DFT results

HSE06 ΔSCF on r2SCAN+rVV10 geometries predicts that a surface As atom (bonded to Ga and In, and to N of the adsorbate; 1.2 Å above the adsorbate-free surface's top heavy atom) beside reacted NF3 (split into F2N (on As) and F (on Ga and In)) on bare, unpassivated (110) In₀.₅Ga₀.₅As (at a coverage of 0.69/nm²) (remark: its lab check passed, but had no case like this; the alloy is an ordered stand-in; its calibration, in a metal, may not carry over; other products may be lower) has a BE(As 3d5/2) relative to E_vac of the surface prior to adsorption (single-line experimental calibration) of 46.15 eV.

r2SCAN ΔSCF on r2SCAN+rVV10 geometries gives a surface As atom (bonded to 3 Ga, and to Ti of the adsorbate; 0.2 Å below the adsorbate-free surface's top heavy atom) beside the adsorbed product of the step Ti(NMe2)4 → Ti(NMe2)3* + NMe2* on bare, unpassivated (110) GaAs (at a coverage of 0.74/nm²) (remark: its lab check passed, but had no case like this; its calibration, in a metal, may not carry over; the product may have lower forms) a BE(As 3d5/2) relative to E_vac of the surface prior to adsorption (single-line experimental calibration) of 45.71 eV.

HSE06 ΔSCF on r2SCAN+rVV10 geometries predicts that an As atom (bonded to 3 H, and to Hf of the surface) of intact adsorbed AsH3 on bare monoclinic HfO2(001) (coverage 0.95 per nm²) (remark: its lab check passed, but had no case like this; the surface is metastable, as it has a lower form; its calibration, in a metal, may not carry over) has a BE(As 3d5/2) relative to E_vac of the surface prior to adsorption (single-line experimental calibration) of 48.85 eV.

PBEsol ΔSCF on r2SCAN+rVV10 geometries gives a surface As atom (bonded to H and 3 In; 0.4 Å below the adsorbate-free surface's top heavy atom) beside the adsorbed product of the step H2 → H* + H* (H2 dissociates at a bond to H) on bare, unpassivated (110) InAs (at a coverage of 0.64/nm²) (remark: its lab check passed, but had no case like this; its calibration, in a metal, may not carry over; the product may have lower forms) a BE(As 3d5/2) relative to E_vac of the surface prior to adsorption (single-line experimental calibration) of 46.03 eV.